1. TiNb5Ru10B4 in P4/m: r²SCAN average interband dielectric loss factor ε″ over the 800–2500 nm band 16
2. CsUNb2O8 in P-3m1: r2SCAN+U convex hull distance ΔE_hull 99 meV atom⁻¹, density 4.32 g/cm3